Computed values

[G0W0 from r2SCAN] zinc-blende BeTe, start: r²SCAN: least direct gap by G0W0 from r2SCAN = 5.07 eV, excess of the least direct gap over the band gap by G0W0 from r2SCAN = 1.82 eV [observed: smallest direct gap = 4.1 eV (zinc blende, 300 K, optical reflection)]